First-principles data

[HSE06 with spin-orbit coupling] perovskite lanthanum tungsten nitride: overall uniaxial spin fraction at the valence band maximum in HSE06 = 99 %, ΔE_valley (VBM, HSE06) = 0.000 meV, Rashba contribution to the spin texture at the valence band edge (HSE06) = 53 %
[HSE06 with spin-orbit coupling] Tl4SiS4 (Cc): overall uniaxial spin fraction at the valence band maximum in HSE06 = 76 %, ΔE_valley (VBM, HSE06) = 0.000 meV, Rashba contribution to the spin texture at the valence band edge (HSE06) = 34 %